[r2SCAN+rVV10] fluorinated wurtzite ZnO(10-10) slab with 11.9 F per nm² of surface, etch step HF(g) → F (on 3 Zn) + H (on 1 O), with the surface's O-Zn parted (HF splitting its H-F bond, starting over Zn and O), 1.34 nm² supercell (remark: the surface is metastable, as it has a lower form; charges from the smooth valence density): summed Bader partial charge of the atoms supplied by the gas (after reaction, before product desorption) = -0.14 e